DFT results

According to r²SCAN's bands fitted to HSE06's (with spin-orbit coupling), YCuTe2 (P2/m) has a SOC-included HSE06 gap of the input bands of 0.42 eV.

According to r²SCAN+rVV10, Bi₄SeS₂ (R3̄m, No. 166) has a bulk modulus B0 of 39 GPa.

At the Boltzmann equation in r²SCAN level, β-Ge3N4 (P63/m) shows an off-diagonal share of the lattice thermal conductivity at 300 K from r2SCAN Boltzmann transport of 0.29 %, a lattice thermal conductivity anisotropy ratio κ_max/κ_min at 300 K (BTE, r2SCAN) of 2.68, a lowest directional κL at 300 K (r2SCAN) of 39.0 W/(m K), an average relative linewidth ⟨Γ/ω⟩ at 300 K from the r2SCAN phonon Boltzmann equation of 0.22 % and a r2SCAN BTE lattice thermal conductivity at 300 K, averaged over x, y and z of 60.74 W/(m K).

At the r²SCAN with the gap of HSE06, with independent particles level, kagome-staircase manganese orthovanadate shows a 248 nm k value of the film of 1.13 and a n_film(248 nm) of 2.08.

According to AMSET without the carriers' screening of phonons (r²SCAN's bands fitted to HSE06's, with spin-orbit coupling), CaMgS₂ (R3̄m, No. 166) has an electron mobility at 600 K (AMSET) of 15 cm2/V·s, an AMSET power factor at 600 K and optimal electron doping of 8.2 μW/(cm K²), an AMSET-predicted Seebeck coefficient α at 600 K for 10¹⁹ cm⁻³ electron doping of -372 μV/K, a peak dimensionless figure of merit for electron carriers at 600 K with an assumed phonon thermal conductivity κph of 0.35, an AMSET electron mobility along the second-best axis at 600 K of 15 cm2/V·s and an intrinsic electron–polar-phonon scattering rate at 600 K of 258.5 per ps.

At the r²SCAN level, a (021)-oriented surface of BaZr₂O₅ (Cmcm, No. 63) shows a surface energy σ of 0.89 J/m².

According to r²SCAN+rVV10, a (201)-oriented surface of Ca₃MgTe₄ (Cmmm, No. 65) has an IP of 4.98 eV.

According to r²SCAN, a (011)-oriented surface of LiTlPbO₄ (Imma, No. 74) has a surface energy σ of 0.93 J/m².